Computed values

| formula | symmetry | case | theory | remark | result | observed |
|---|---|---|---|---|---|---|
| SnGeSi4 | No. 8 | - | PBEsol | - | volume per atom 24.4 A^3/atom | - |
| ordered In0.25Ga0.25Al0.5N | No. 25 | - | PBEsol | - | static relative permittivity 10.1 | - |
| TlGaSSe | P-6m2 | +3% uniaxial strain along [11-20] | rVV10 | - | unit cell dimension c 16.15 angstrom; calculated density 5.816 g cm⁻³; mean nearest-neighbour distance 2.585 angstrom; shortest Ga–neighbor distance in the first coordination shell 2.444 angstrom; longest Ga bond length in the first coordination shell 2.500 angstrom; mean transverse normal strain -0.873 % | - |
| ZrTaSi2 (zirconium tantalum silicide) | No. 47 | - | r²SCAN | doubtful: it includes the strain energy of another functional's geometry | enthalpy of formation -0.34 eV atom⁻¹ | - |
| Sn3SSeTe | No. 5 | ordered C2 structure with 57% unlike-atom pairs | B3LYP | doubtful: it includes the strain energy of another functional's geometry | energy relative to the ordered Imm2 structure -0.047 meV per atom | - |
| PbCdSnTe3 (lead cadmium tin telluride) | No. 8 | +4.5% [100] uniaxial strain | PBE | - | volume per atom 34.3 A^3/atom | - |
| rhombohedral BaTiO3 | - | +4.5% biaxial strain parallel to (0001), zero out-of-plane strain | PBEsol0 | - | computed energy gap 4.84 eV | unstrained BaTiO3 (perovskite, P4mm): band gap = 3.22 eV |
| MoVS2Se2 | No. 156 | -2.4% biaxial strain parallel to (0001) | LDA | - | maximum local spin moment 0.491 μB | - |
| intermetallic Pt12ZnAl3 | No. 123 | - | PET-OMat-S (machine-learned potential) | - | incompressibility 207 GPa | - |
| Pd2Si (palladium silicide) | No. 225 | - | MACE-MPA-0 (machine-learned potential) | - | lowest ω_opt(Γ) (< 0 if imaginary) 174.4 cm-1 | - |
| intermetallic Au5Cu | No. 155 | - | PBE | - | calculated density 16.94 g cm⁻³; mean nearest-neighbour distance 2.866 angstrom; lattice constant a 4.977 angstrom; unit cell dimension c 14.37 angstrom; Cu-site bond length averaged over the 12 nearest neighbours 2.891 angstrom | - |
| InF3 | Pm-3m | on the lattice of ScF3 | PBE | without LO-TO splitting | top zone-centre optical mode 635 cm-1 | - |
| intermetallic RhCo4 | No. 166 | +1% [0001] uniaxial strain | PBEsol | - | electronic DOS in a window of about ±0.2 eV centered on the Fermi energy 1.277 states/eV per atom; spin polarization near EF -42.45 %; maximum local spin moment 1.723 μB; E_strained − E_unstrained 1.218 meV per atom; uniaxial tensile stress (negative in compression) 3.838 GPa | - |
| Ga5AlPSb5 | No. 8 | - | SevenNet-0 (machine-learned potential) | - | G_VRH 17.69 GPa; E_Hill 46.91 GPa; Poisson's ratio νH in the Hill approximation 0.326; estimated Vickers hardness (empirical correlation) 2.672 GPa; speed of sound (longitudinal, polycrystalline) 3.723 km/s; transverse elastic wave velocity in the polycrystal 1.893 km/s | - |
| HfZr3WC5 (hafnium zirconium tungsten carbide) | No. 160 | - | PET-OMAD-S (machine-learned potential) | - | incompressibility 246 GPa | - |
| vacancy-ordered double perovskite Cs2SnCl6 | - | +2.4% [001] uniaxial strain | LDA | - | electron band mass 0.44 mₑ | - |
| Hf2WSiC4 | No. 156 | under an applied pressure of 6 GPa | PBEsol | - | electronic DOS in a window of about ±0.2 eV centered on the Fermi energy 0.461 states/eV per atom | - |
| In2GaSb3S9 | - | sheet | r²SCAN | doubtful | electron affinity (EA) 4.56 eV | - |
| LiBiI4 (lithium bismuth iodide) | No. 74 | +1% biaxial strain parallel to (001) | r²SCAN | - | hole conductivity effective mass (directional harmonic mean) 0.819 mₑ; E_strained − E_unstrained 0.410 meV per atom; ⟨σ∥⟩ (tension positive) 0.185 GPa | - |
| Cd4SSe2Te | Pmm2 | - | PET-OMat-S (machine-learned potential) | doubtful: it includes the strain energy of another functional's geometry | enthalpy of formation -0.41 eV atom⁻¹ | - |
| ordered Zr5Al0.5Ga0.5Pb3 | No. 162 | - | r²SCAN | - | enthalpy of formation -0.50 eV atom⁻¹ | - |
| In4PAs2Sb | Amm2 | +0.8% uniaxial strain along [010] | r²SCAN | - | volume per atom 29.6 A^3/atom | - |
| ordered Hf0.25Zr0.5Ti0.25O2 | No. 21 | +2.4% biaxial strain parallel to (001) | PW91 | - | volume per atom 14.0 A^3/atom | - |
| AlSc2N3 (aluminum scandium nitride) | No. 71 | - | PET-OMat-S (machine-learned potential) | - | lowest ω_opt(Γ) (< 0 if imaginary) 23.88 cm-1 | - |